Calculated properties

triclinic InAl3Se10 (P1) by PET-MAD-S 1.6+D3(BJ) (machine-learned potential) -> bulk modulus 20 GPa